rhombohedral Bi₂NiPtO₆ (R3)
functional: r2SCAN+U
hole mass (in the ab plane): 2.0 m_e
hole mass (along c): 7.1 m_e

orthorhombic MgCoSnO₄ (Imma)
functional: r2SCAN+U
largest spin moment within a sphere: 2.61 μB
best other order less best altermagnet: -3.1 meV per magnetic atom

Mg14ZnSb (P-6m2)
functional: r2SCAN meta-GGA
width of hyperbolic range: 0.00 eV
mean interband ε2 from 800 to 2500 nm: 87

trigonal BaRe₂O₈ (P3̄m1)
functional: r2SCAN+rVV10
formation energy: -2.16 eV/atom

monoclinic Cs₄Tc₆S₁₃ (C2/c)
functional: r2SCAN+rVV10
electron density of states mass: 21 m_e
effective density of conduction states at 300 K: 2.4e+21 per cm³
distance to the next conduction band: 0.00 eV
hole mass: 2.4 m_e
hole density of states mass: 2.8 m_e
effective density of valence states at 300 K: 1.2e+20 per cm³

cubic Rb₂RhCl₆ (Fm3̄m)
functional: r2SCAN+rVV10
permittivity at 633 nm (ε1): 3.7
permittivity at 633 nm (ε2): 0.08

monoclinic Ag₂Mg₂AsO₆ (C2/m)
functional: r2SCAN meta-GGA
formation energy: -1.56 eV/atom

cubic HfTiFeCo (F4̄3m)
functional: r2SCAN meta-GGA
mean Bader basin volume (Hf): 13.6 Å³
mean Bader basin volume (Ti): 10.3 Å³
mean Bader basin volume (Fe): 17.2 Å³
mean Bader basin volume (Co): 17.0 Å³

Eu2P3O10 (Cm)
functional: r2SCAN meta-GGA
mean Bader basin volume (Eu): 16.7 Å³
mean Bader basin volume (P): 2.8 Å³
mean Bader basin volume (O): 14.7 Å³

Mg2Pd5 (C2/c)
functional: r2SCAN meta-GGA
shear modulus: 45.0 GPa
Young's modulus: 121 GPa
Poisson ratio: 0.35
density: 9.00 g/cm³
hydrostatic bulk modulus: 134 GPa
universal anisotropy index: 0.74

cubic Fr₂LiCeBr₆ (Fm3̄m)
functional: r2SCAN+U
mean Bader basin volume (Fr): 45.0 Å³
mean Bader basin volume (Li): 4.1 Å³
mean Bader basin volume (Ce): 20.6 Å³
mean Bader basin volume (Br): 41.4 Å³

TlPdSe (C2/m)
functional: r2SCAN+rVV10
interband ε2 (3 eV): 11
interband ε2 (5 eV): 6.2

tetragonal VNiAl₂ (P4/mmm)
functional: r2SCAN meta-GGA
nearest neighbours (Ni–Al): 2.47 Å
nearest neighbours (V–V): 2.74 Å

triclinic ordered ReTe₁.₅S₀.₅ (P1̄)
functional: r2SCAN+rVV10
volume: 24.0 Å³/atom

Ti(SO4)2 (C2/m)
functional: r2SCAN with spin–orbit coupling
valence spin splitting: 0.00 meV
valence spin splitting coefficient α: 0.00 eV Å
conduction spin splitting: 0.00 meV
conduction spin splitting coefficient α: 0.00 eV Å

monoclinic Ti₄Au₃Al₂ (C2/m)
functional: r2SCAN meta-GGA
volume: 16.6 Å³/atom

hexagonal Ti₄CuC₃ (P6₃/mmc)
functional: r2SCAN meta-GGA
plasma frequency: 3.19 eV
rms Fermi velocity: 3.05 ×10⁵ m/s
resistivity times mean free path: 16.5 ×10⁻¹⁶ Ω m²
lowest plasma frequency: 2.66 eV
highest plasma frequency: 3.42 eV
resistivity times mean free path along best axis: 14.7 ×10⁻¹⁶ Ω m²

monoclinic Mo₃Al₂GeSi₃ (C2)
functional: r2SCAN meta-GGA
absorption of a small sphere in water (400 to 700 nm): 7.0 μm²/μm³
absorption of a small sphere in water (700 to 1350 nm): 2.4 μm²/μm³

orthorhombic TiNbPd₄ (Pmmm)
functional: r2SCAN meta-GGA
interband ε2 (0.5 eV): 46
interband ε2 (0.75 eV): 36
interband ε2 (1 eV): 30
interband ε2 (1.25 eV): 25
interband ε2 (1.5 eV): 19
interband ε2 (2 eV): 21

alpha-BaCr₂O₇
functional: r2SCAN meta-GGA
energy above hull: 0.0 meV/atom
cohesive energy: 5.11 eV/atom
density: 3.66 g/cm³

triclinic C₆H₂₂CuN₄O₈ (P1̄)
functional: HSE06 hybrid DFT
sizes of the largest moments within atomic spheres (Cu): 0.70 μB

cubic MnIrZnGa (F4̄3m)
functional: r2SCAN with spin–orbit coupling
spin magnetisation: 0.80 T

tetragonal Mg₅PdIn₂Ga₂ (P4/mbm)
functional: r2SCAN meta-GGA
unscreened plasma energy of free electrons: 5.02 eV
least unscreened plasma energy over polarisations: 4.39 eV
lowest plasmon: 11.60 eV
plasmonic quality −ε1/ε2 at 633 nm: 1.4
sunlight absorbed by an opaque piece: 19 %
daylight through a 10 nm film: 20 %

trigonal Rb₂GeAs₂Se₆ (P3̄)
functional: r2SCAN+rVV10
hole mass (in the ab plane): 0.68 m_e
hole mass (along c): 29 m_e

Ba2CuGe2Si (Fmmm)
functional: r2SCAN meta-GGA
remark: metallic, and in good metals electrons carry most of the heat
bulk over shear modulus: 1.33
longitudinal sound speed: 4.48 km/s
transverse sound speed: 2.74 km/s
mean sound speed: 3.03 km/s
Debye temperature: 303 K
minimum lattice thermal conductivity: 0.63 W/(m K)

rhombohedral Sc₂Ni₃Ru (R3̄m)
functional: r2SCAN meta-GGA
interband ε2 (0.5 eV): 102
interband ε2 (0.75 eV): 75
interband ε2 (1 eV): 47
interband ε2 (1.25 eV): 45
interband ε2 (1.5 eV): 35
interband ε2 (2 eV): 26

ScZr2Rh (P4mm)
functional: r2SCAN meta-GGA
plasma frequency: 3.71 eV
rms Fermi velocity: 3.79 ×10⁵ m/s
resistivity times mean free path: 14.3 ×10⁻¹⁶ Ω m²
lowest plasma frequency: 3.17 eV
highest plasma frequency: 3.96 eV
resistivity times mean free path along best axis: 12.9 ×10⁻¹⁶ Ω m²

orthorhombic Ag₄AuIn (Cmmm)
functional: r2SCAN meta-GGA
mean Bader charge (Ag): -0.01 e
mean Bader charge (Au): -0.61 e
mean Bader charge (In): 0.64 e

tetragonal Ni₆SnS₂ (I4mm)
functional: r2SCAN meta-GGA
field gradient Vzz (Sn): 0.37 ×10²¹ V/m²
field gradient's asymmetry (Sn): 0.08

monoclinic La₄Sb₂N₂S (C2/m)
functional: r2SCAN+rVV10
absorption of a small sphere in water (400 to 700 nm): 5.9 μm²/μm³
absorption of a small sphere in water (700 to 1350 nm): 1.8 μm²/μm³

tetragonal La₂Sc₂Si₂N (I4/mmm)
functional: r2SCAN meta-GGA
quadrupole coupling size (N): 0.886 MHz
highest NQR line (N): 0.664 MHz

monoclinic PtTe₂Br (C2/m)
functional: r2SCAN+rVV10
formation energy: -0.43 eV/atom